DFT results

tin at the Σ5 [001](210) symmetrical tilt grain boundary in fcc iridium, GB solute coverage = 1.21 atoms nm⁻² by PBEsol (remark: the same calculation in r2SCAN missed its lab check) → minimum segregation energy over all sites, relative to the most stable bulk Ir site (negative if bound) -1.10 eV